DFT results

Within r2SCAN, PtNiMn₂N [P4/mmm] is found to have a colour CIELAB (L*) of 77, a colour CIELAB (a*) of -1, a colour CIELAB (b*) of 1 and a colour CIELAB (C*) of 1.